| Formula | Symmetry | Functional | Volume per atom [Å^3/atom] |
|---|---|---|---|
| Ag1 Li5 O4 | C2/m, No. 12 | r²SCAN | 10 |